DFT-r2SCAN gives GaAg2Sr4 in R-3m a formation enthalpy of -0.25 eV per atom.